rev-vdW-DF2 on r²SCAN+rVV10 geometries predicts that one He atom in LaAlO3 glass (lowest-energy solute site in one amorphous cell, centred 2.38 Å from the nearest atom of the solute-free host, minimum solute–host separation r(He–O) = 2.55 Å) (remark: not checked against measurements; a learned potential made the glass) has a solution energy (relative to the free gas, negative if bound) of 0.19 eV.

LAK on r²SCAN geometries predicts that an O atom (of a hydroxyl; neighbours Zn at 1.92 Å (which has 4 O), Zn at 1.95 Å (4 O); H at 0.991 Å; 0.99 Å from the defect) at interstitial H (charge +1; as a hydroxyl; nearest metals Zn at 2.5 Å, Zn at 2.5 Å, Zn at 2.6 Å, Zn at 2.8 Å and Zn at 2.9 Å) in a-Ga-Zn-O (cation ratio Ga:Zn = 1:5) (remark: such values missed their lab check; a learned potential made the glass; includes a lasting rearrangement of the glass) has a C_Q(¹⁷O) of -5.64 MHz and an EFG tensor asymmetry of 0.64.

LDA on PBEsol geometries predicts that randomly distributed B interstitials in scandium trialuminide in Pm-3m, No. 221 (2.9 for every 100 atomic sites of the perfect crystal) has a density of states at the Fermi level of 0.34 states/(eV atom).

LAK on r²SCAN geometries gives a Zn atom (bonded to 5 O; 3.64 Å from the defect) at an O vacancy with one H 2.0 Å away (charge -1; as H on metal; the missing O was bonded to 1 In, 1 Ga and 1 Zn; the metals nearest to the vacant site are Zn at 1.6 Å, Ga at 1.7 Å, In at 2.3 Å, Zn at 3.4 Å and In at 3.4 Å) in amorphous indium gallium zinc oxide with an atomic ratio of In:Ga:Zn = 5:1:6 (remark: such values missed their lab check; a learned potential made the glass; it may ionize in a larger cell; metals trap two of the electrons, and in HSE06 such forms are almost never as stable as charge +1) a QCC C_Q for Zn-67 of -24.0 MHz.

r²SCAN+rVV10 with HSE06 band edges gives vanadium (V, which isn't a vacancy) on Cd's site in wurtzite CdSe in P63mc (remark: such peaks were too low in GaN; this method missed its lab check on levels) an emission peak energy for radiative hole capture in charge state 0 of 1.14 eV.

rev-vdW-DF2//r²SCAN+rVV10 gives the removal of one surface atom as H2O(g) on initially bare rutile GeO2(110), after adsorbing 8.4 HF per nm² (1.07 nm² cell) (remark: not checked against measurements; an upper bound; sensitive to the slab's thickness) an E_removal (easiest site found, any ligands from the surface) of 0.89 eV.

transition-state theory with Eckart tunneling on PBE0-D3(BJ)//ωB97X-D3(BJ) predicts that the silylation Ta((CH3)3CN)(N(CH3)2)3 + SiHCl3 → Ta((CH3)3CN)(N(CH3)2)2(SiCl3) + HN(CH3)2 in the gas phase (remark: not checked against measurements; one step's saddle wasn't found in DFT) has a log10 k at 100 °C (high-pressure limit, k in cm³ molecule⁻¹ s⁻¹) of -19.8, a log10 k at 200 °C (high-pressure limit, k in cm³ molecule⁻¹ s⁻¹) of -18.8, a log10 k at 300 °C (high-pressure limit, k in cm³ molecule⁻¹ s⁻¹) of -18.1 and a log10 k at 400 °C (high-pressure limit, k in cm³ molecule⁻¹ s⁻¹) of -17.6.

DFT (r2SCAN) predicts that an O atom (bonded to 3 Ga; 2.89 Å from the defect) (the lower in coupling of 2 such) at interstitial H (charge -1; as a hydroxyl; nearest metals Ga at 2.5 Å, Ga at 2.6 Å, Ga at 2.9 Å, Ga at 3.2 Å and Ga at 3.2 Å) in Ga2O3 in the amorphous phase (remark: such values missed their lab check; a learned potential made the glass; it may ionize in a larger cell; metals trap two of the electrons) has a C_Q(¹⁷O) of 5.32 MHz and an EFG tensor asymmetry of 0.41.

PBE0-D3(BJ)/SMD//B3LYP-D4 with no outer waters gives the ligand exchange reaction [Cd(C3H4N2)(H2O)5]²⁺ + C3H4N2 → [Cd(C3H4N2)2(H2O)4]²⁺ + H2O in water (ligand, in any protonation state: imidazole) (remark: the same calculation in ωB97M-V/SMD missed its lab check; the method's mean absolute error on like measurements is 10.0 log units) a log₁₀ K_bind (25 °C) of 3.1.

RPBE on rescaled rev-vdW-DF2 geometries predicts that the O/W(110) adlayer (O at a coverage of 10.5 × 10¹⁸ atoms m⁻²) (remark: the same calculation in rev-vdW-DF2 missed its lab check on pure metals) has an average adsorption energy per O atom relative to H2O(g) − H2(g), negative if exothermic of -1.33 eV.

RPBE ΔSCF on r²SCAN+rVV10 geometries predicts that an N atom (bonded to 2 C and Zr, and to Ir of the surface; one of 2 alike) of intact adsorbed Zr(NEtMe)4 on bare Ir(111) (coverage 0.63 per nm²) (remark: not checked against measurements) has a core-level N 1s binding-energy shift (relative to N bonded to 2 C and Zr in gaseous Zr(NEtMe)4, after adding the adsorbate-free surface's work function) of 0.63 eV.

hybrid DFT (HSE06) predicts that interstitial Ir in alpha-quartz SiO2 in P3221 (charge +2, spin 1/2, about C1 symmetry, nucleus: O with 2 Si at 1.61 to 1.62 Å, 3.5 Å from the atom with the most spin) has a ¹⁷O HFC principal value Aii (lowest in magnitude) of -0.56 MHz, a principal component of A(¹⁷O) with the second-largest magnitude of -0.57 MHz, a ¹⁷O principal hyperfine coupling constant (largest in magnitude) of -3.51 MHz and a core-polarisation term of the isotropic ¹⁷O HFCC of 0.57 MHz.

harmonic transition-state theory on r²SCAN+rVV10//rev-vdW-DF2 predicts that the reaction Al(dmap)* → Al* + dmap* on Al-terminated θ-CuAl2(001) precovered with 2.7 dmap per nm² (1.83 nm² cell, dmap: 1-dimethylamino-2-propoxide) (remark: the same calculation in rev-vdW-DF2 missed its lab check on clean surfaces' barriers; the surface itself rearranges; the layer rearranges into a higher form than its reference, and a lower one may exist; the search may have missed a lower arrangement of the layer; only an estimate, as no saddle converged; may be too fast, as any rise to the separated fragments isn't counted) has a log10 of the forward rate constant in s⁻¹ at 200 °C of 1.3, a log10 of the forward rate constant in s⁻¹ at 300 °C of 2.8 and a log10 of the forward rate constant in s⁻¹ at 400 °C of 3.8.

B2GP-PLYP-D3(BJ)//ωB97X-D3(BJ) gives the gas-phase ion-pair formation e⁻ + W(CO)4(NMe3) → W(CO)4⁻ + NMe3⁺ + e⁻ (remark: not checked against measurements) a thermodynamic threshold (T = 0 K) of 7.68 eV.

PBEsol ΔSCF on r²SCAN+rVV10 geometries gives an Al atom (in C6H18AlN3; bonded to 3 N, and to Cl of the surface) of reacted Al(NMe2)3 (turned into C6H18AlClN3 (with Cl from the slab, on Si)) on Cl/Si(100)-(2×1) (1 ML, one Cl per dimer atom) (surface concentration Γ = 0.85 nm⁻²) (remark: its lab check passed, but had no case like this; its calibration, in a metal, may not carry over; other products may be lower) a binding energy Eb of the aluminum 2p3/2 level with respect to the vacuum level of the surface without adsorbates (calibrated to one measured line) of 78.05 eV.

HSE06 on r²SCAN geometries gives a Ga atom (bonded to 4 O at 1.82 to 1.86 Å) (the 3rd highest in coupling of 3 such) in amorphous indium gallium zinc oxide with an atomic ratio of In:Ga:Zn = 1:4:1 (pristine structure from quench run 3) (remark: such values missed their lab check; a learned potential made the glass) a gallium-71 quadrupolar coupling C_Q of -8.0 MHz.

r²SCAN+rVV10 predicts that the band of the antisymmetric C-H stretch of CH3 bonded to three Ru (2 modes per cell) at the reacting site after the step InMe3 → InMe2* + Me* on pristine Ru(0001) (lateral cell size 1.0 nm²) (remark: the product may have lower forms) has a mean length of the bonds involved in the stretch of 1.116 angstrom and a Cartesian interatomic force constant along the bond of 24.8 eV/Å².

DD-RSH-CAM predicts that Ru incorporated on the Zn sublattice in Mg1 O2 Zn1 in Pmc21, No. 26 (ordered alloy) (remark: less sure for a partly filled d or f shell; the host's gap may be too wide) has a (3+/2+) level relative to the valence band maximum of 1.38 eV, a (3+/2+) level's depth below the conduction band minimum of 4.35 eV, a (2+/+) level relative to the valence band maximum of 2.77 eV, a (2+/+) level's depth below the conduction band minimum of 2.96 eV, a (+/0) level relative to the valence band maximum of 3.54 eV and a (+/0) level's depth below the conduction band minimum of 2.19 eV.

r²SCAN+rVV10 predicts that one adsorbed Cr atom on the bare (100) surface of TaC (remark: this method missed its lab check on metal adatoms) has an atomic adsorption energy with respect to the isolated atom (negative means binding) of -1.890 eV.

HSE06 ΔSCF on r²SCAN geometries predicts that an In atom (with a share of the trapped electrons; neighbours O at 2.06, 2.14, 2.21 and 2.24 Å; nearest metal Zn at 2.73 Å; 5.04 Å from the defect) at interstitial H (charge -1; as a hydroxyl; nearest metals Zn at 2.3 Å, Zn at 2.4 Å, Zn at 2.7 Å, In at 2.7 Å and In at 3.0 Å) in a-In-Zn-O (cation ratio In:Zn = 2:1) (remark: not checked against measurements; a learned potential made the glass; it may ionize in a larger cell; metals trap two of the electrons, and in HSE06 such forms are almost never as stable as charge +1; without the cell's charged background, about 0.2 eV higher per unit of positive charge) has a XPS chemical shift ΔEb of the In 3d level relative to its mean in the defect-free film of -1.25 eV.

binary-encounter-Bethe (BEB) theory on Hartree-Fock orbitals with an ωB97M-V threshold predicts that gaseous MoOS (name: oxosulfidomolybdenum) (remark: not checked against measurements) has a total cross section for ionization by electron impact at 10 eV of 0.221 Å² and a total cross section for ionization by electron impact at 12 eV of 0.727 Å².

r²SCAN on HSE06 geometries predicts that Li on Al's site next to a vacancy of N in wurtzite AlN in P63mc (charge -2, spin 1/2, about Cs symmetry, nucleus: N with 3 Al at 1.83 Å and 1 Li at 2.02 Å, 4.87 Å from the atom with the most spin) has an e²Qq/h (¹⁴N) of -0.47 MHz and a N↑ − N↓ in the atom's Voronoi cell of 0.006 electrons.

rev-vdW-DF2 gives the band of the antisymmetric C-H stretch of CH3 bonded to Si (4 modes per cell) at the reacting site before the step O-H* + O-SiMe2(NMe2)* → (O)2SiMe2* + HNMe2 (earlier: SiMe2(NMe2)2 binds at O-H and loses NMe2 as HNMe2) on hydroxylated α-Al2O3(0001), with 15.3 bridging OH per nm² (1.4 nm² cell) a mean length of the bonds involved in the stretch of 1.103 angstrom.

r²SCAN+rVV10 predicts that the reaction Zn-O + NH3 → Zn-NH2 + H-O of one molecule with one Zn-O bond in InGaZnO4 glass (post-reaction, one 1.97 Å Zn–O bond taken as typical, attacked Zn bonded to 5 O, leaving O to 1 Zn and 3 In angled at 92°, 115°, 139° from the bond) (remark: a learned potential made the glass; other bonds change too; the attacked bond doesn't fully break) has a distance between the attacked Zn and the leaving O of 2.02 angstrom, a distance between the attacked Zn and the N of the molecule of 1.96 angstrom, a distance between the attacking molecule's nitrogen and the transferring hydrogen of 3.43 angstrom and a d(O_leaving–H_transferred) of 1.01 angstrom.

r²SCAN ΔSCF on r²SCAN+rVV10 geometries predicts that a C atom (in C3H9Si; bonded to 3 H and Si; one of 2 alike) of the adsorbed product of the step SiMe3(NMe2) → SiMe3* + NMe2* on bare Re(0001) surface (surface concentration Γ = 0.95 nm⁻²) (remark: not checked against measurements; the product may have lower forms) has a core-level C 1s binding-energy shift (relative to C bonded to 3 H and Si in gaseous SiMe3(NMe2), after adding the adsorbate-free surface's work function) of -0.94 eV, an initial-state C 1s CLS (ref.: C bonded to 3 H and Si in gas-phase DMATMS, work function Φ of the adsorbate-free surface added) of 1.49 eV and a C 1s final-state shift relative to C bonded to 3 H and Si in gas-phase DMATMS (vacuum-referenced by adding the adsorbate-free surface's work function) of -2.43 eV.

hybrid DFT (HSE06) predicts that V_Ga near the interface of HfO2 with the (110) face of GaAs (3.3 Å deep in GaAs at the lower interface 2, GaAs(110)/HfO2, 4 As neighbours) (remark: one site in one model; the defect moves or rebonds away from this site; this method missed its lab check) has a Fermi level position above the GaAs VBM where the stable charge state changes between +1 and -2 of 0.44 eV, a depth of the (+1/-2) level below the GaAs conduction band minimum of 0.81 eV, a +1/-2 CTL referenced to the VBM of amorphous HfO2 of 3.58 eV and a trap depth below the conduction band of amorphous HfO2, +1/-2 transition of 1.98 eV.

transition-state theory with Eckart tunneling on ωB97M-V//ωB97X-D3(BJ) gives the gas-phase ligand exchange PtH2(CH3)Cp + SiH4 → PtH3Cp + SiH3CH3 (remark: not checked against measurements; part of the path wasn't followed, so the barrier may be higher; a far lower saddle may exist) a common logarithm of the limiting high-pressure reaction probability per collision at 100 °C of -30.0, a common logarithm of the limiting high-pressure reaction probability per collision at 200 °C of -24.7, a common logarithm of the limiting high-pressure reaction probability per collision at 300 °C of -21.1 and a common logarithm of the limiting high-pressure reaction probability per collision at 400 °C of -18.6.

BEEF-vdW on rev-vdW-DF2 geometries predicts that an ordered monolayer of the phosphonic acid C10H6F17O3P (R-PO(OH)2 → RPO3H* + ½ H2, R = 1H,1H,2H,2H-perfluorodecyl) on unpassivated θ-TaN(0001), Ta-terminated (3.36 molecules per square nanometre, with 1 in the computational cell) (remark: not checked against measurements) has a work function of the bare surface of 5.25 eV.

CCSD(T)//ωB97X-D3(BJ) predicts that the gas-phase dissociative ionization e⁻ + TiCp(NMe2) → Ti(NMe2)⁺ + Cp + 2 e⁻ (remark: not checked against measurements) has a thermodynamic threshold (T = 0 K) of 10.54 eV.

PBE0-D3(BJ)/SMD//B3LYP-D4 predicts that the aqueous cleavage of the Si-N bond of Si(CH3)3-NHSiH3 (a cluster model of SiCN) by two HF (3 further explicit waters, etchant at 1 mol/L, its parts already together, associative path) (remark: this method missed its lab check; in ωB97M-V/SMD it lies below a neighboring minimum, so is no barrier from that side) has a ΔG‡(TS2) with respect to the separated reactants for Si–N bond scission at 25 °C of 24.7 kJ/mol.

hybrid DFT (HSE06) gives Mo incorporated on the Ga sublattice in cubic gallium phosphide (total magnetic moment 1 μB for q = 0 and 0 μB for q = -1) a (0/-) level relative to the valence band maximum of 1.45 eV and a (0/-) level's depth below the conduction band minimum of 0.80 eV.

DFT (r2SCAN) predicts that an O atom (bonded to 2 Ga and 1 Zn; 3.17 Å from the defect) at interstitial H (charge -1; as a hydroxyl; nearest metals Zn at 2.3 Å, Ga at 2.3 Å, Ga at 2.4 Å, Ga at 2.7 Å and Ga at 3.0 Å) in a-Ga-Zn-O (cation ratio Ga:Zn = 5:1) (remark: not checked against measurements; a learned potential made the glass; metals trap two of the electrons; includes a lasting rearrangement of the glass; without the cell's charged background, about 0.2 eV higher per unit of positive charge; with the core hole its sign may differ) has an O 1s binding energy shift without final-state effects, relative to the O average in the defect-free film of -0.41 eV and an initial-state O 1s core-level binding energy shift relative to the same atom in the defect-free structure of 0.04 eV.